Calculated properties

With PET-MAD-S 1.6 (machine-learned potential), we obtain for BaHfP$_{2}$ (C2/m) a mean atomic volume of 24 Å3/atom.